| formula | symmetry | functional | remark | formation energy per atom [eV per atom] | observed |
|---|---|---|---|---|---|
| Bi3SbS4Br4 | P1, No. 1 | DFT-LDA | doubtful: it includes the strain energy of another functional's geometry | -0.7 | - |
| Al3CuNi2 | P-3m1, No. 164 | GGA-PBEsol | - | -0.5 | - |
| AlCuNiZr | F-43m, No. 216 | SOGGA11 | - | -0.5 | - |
| InCu2 | C2/c, No. 15 | WC | - | 0.1 | InCu2 (η, P63/mmc): formation enthalpy = -24 kJ/mol |
| ReSSe | P-3m1, No. 164 | SCAN | doubtful: it includes the strain energy of another functional's geometry | -0.1 | - |
| BiMgCsBr6 | P312, No. 149 | GGA-PBEsol | - | -1.4 | - |
| NaLiBe2As2 | P-3m1 | PET-OMAD-S (machine-learned potential) | - | -0.4 | - |
| LiS8 | C2, No. 5 | AM05 | - | 0.0 | - |
| ZrRhNiZn | F-43m | GGA-PBEsol | - | -0.5 | - |
| SnSc4C2Sb | P-6m2, No. 187 | DFT-LDA | - | -0.8 | - |
| Tl2CdSiSe4 | I-42m, No. 121 | r²SCAN | - | -0.6 | - |
| Ga2IrRu3Ca4Si2 | Fmm2, No. 42 | r²SCAN | - | -0.6 | - |
| AlInPSb | R3m, No. 160 | MS2 | doubtful: it includes the strain energy of another functional's geometry | -0.2 | - |
| TiAs2O6F2 | P-3, No. 147 | DFT-LDA | doubtful: it includes the strain energy of another functional's geometry | -2.1 | - |
| Cu2AgPSe4 | I-42m, No. 121 | PET-MAD-S 1.6 (machine-learned potential) | - | -0.2 | - |
| Mo2NbSi2 | P4/mbm | r²SCAN | - | -0.4 | - |
| Al2InAsP2 | P3m1, No. 156 | r²SCAN | - | -0.6 | - |
| TlRb2PO4 | Imm2, No. 44 | DFT-LDA | - | -2.1 | - |
| ZnIn4As4S | R3m | AM05 | doubtful: it includes the strain energy of another functional's geometry | -0.3 | - |
| HgBeS2 | R3m, No. 160 | r²SCAN | - | -0.6 | - |
| GaCo2Al | Fm-3m, No. 225 | TPSS | - | -0.5 | - |
| Ge3O4 | P21/c, No. 14 | r2SCAN+rVV10 | - | -1.5 | - |
| Zn3CaSr2 | P4/mmm, No. 123 | OFR2 | doubtful: it includes the strain energy of another functional's geometry | -0.2 | - |
| GaCuHf2 | Fm-3m, No. 225 | vdW-DF3-opt2 | - | -0.3 | - |
| GaPSSe3 | P1, No. 1 | HSE | - | -0.4 | - |
| Mg2AsP7 | P1, No. 1 | PET-MAD-S 1.6+D3(BJ) (machine-learned potential) | - | -0.4 | - |
| MgBa2SeO6 | Fm-3m, No. 225 | RPA@r2SCAN | doubtful: it includes the strain energy of another functional's geometry | -2.3 | - |
| MgZr4Sc | Cmmm, No. 65 | GGA-PBEsol | - | 0.0 | - |
| SnCsH | Ama2, No. 40 | BEEF-vdW | - | -0.2 | - |
| Sr3PbS4 | P4/mmm, No. 123 | HSE | - | -1.9 | - |
| MoSi2-type Au2Al | I4/mmm | mBEEF | - | -0.5 | Au2Al (phase not stated): formation enthalpy = -25 kcal/mol (298 K) |
| InB4P3As2 | Imm2, No. 44 | PET-OMAD-S (machine-learned potential) | - | -0.1 | - |